DFT results

Within optB88-vdW//rev-vdW-DF2, H-precovered Rh(111) (5.1 H per nm²) with adsorbed Rh(CH2CHCH2)3 (lateral cell area: 1.57 nm²) (remark: the same calculation in rev-vdW-DF2 missed its lab check on clean surfaces; it may split as it lands) is found to have a change in adsorption energy from the clean surface (positive if weaker) of 0.07 eV.
N on hfac-precovered Ir(111) (1.9 hfac nm⁻²) (1.61 nm² cell, hfac: hexafluoroacetylacetonate) was studied in r2SCAN+rVV10//rev-vdW-DF2 (remark: the same calculation in rev-vdW-DF2 missed its lab check on clean surfaces; the clean surface's cell may differ in width), where its change in adsorption energy from the clean surface (positive if weaker) equals 0.09 eV.
Within rev-vdW-DF2, SiH3Cl adsorbed on the Si-terminated (10-12) face of NbSi2 after preadsorption of 7.8 CH3 species per nm² (lateral cell area: 1.53 nm²) (remark: this method missed its lab check on clean surfaces; the surface itself rearranges; the layer rearranges into a higher form than its reference, and a lower one may exist; an adsorbed state may be short-lived; may include a further rebuilding of the surface) is found to have a change in adsorption energy from the clean surface (positive if weaker) of 0.67 eV.
Within optB88-vdW//rev-vdW-DF2, Ru(cyclo[CCHCHCHCHCH]) adsorbed on Ru/Si-terminated CsCl-type RuSi(110) precovered with 14.4 Si per nm² (lateral cell area: 0.97 nm²) (remark: the same calculation in rev-vdW-DF2 missed its lab check on clean surfaces; the surface itself rearranges; it binds differently on the clean surface) is found to have a change in adsorption energy from the clean surface (positive if weaker) of -1.59 eV.
Within rev-vdW-DF2, CH2OH adsorbed on Ru(0001) precovered with 1.9 (Cp) per nm² (1.59 nm² cell) (remark: this method missed its lab check on clean surfaces; the clean surface's cell may differ in width) is found to have a change in adsorption energy from the clean surface (positive if weaker) of 0.17 eV.
Within RPBE//rev-vdW-DF2, CH3 on Mo(321) with 1.2 preadsorbed C6H6 per nm² (lateral cell area: 1.67 nm²) (remark: the same calculation in rev-vdW-DF2 missed its lab check on clean surfaces; the clean surface's cell may differ in width) is found to have a change in adsorption energy from the clean surface (positive if weaker) of 0.07 eV.
Within rev-vdW-DF2, CH2C(C)CH adsorbed on Al-terminated RuAl(100) precovered with 1.9 tmm per nm² (1.07 nm² cell, tmm: trimethylenemethane) (remark: this method missed its lab check on clean surfaces) is found to have a change in adsorption energy from the clean surface (positive if weaker) of -0.09 eV.
TaCl5/TaSi2(10-12) (Si-terminated, Si precoverage 11.8 nm⁻²) (lateral cell area: 1.53 nm²) was studied in RPBE//rev-vdW-DF2 (remark: the same calculation in rev-vdW-DF2 missed its lab check on clean surfaces; a ligand has nearly left the adsorbed molecule; the clean surface was searched harder than the layer), where its change in adsorption energy from the clean surface (positive if weaker) equals 0.05 eV.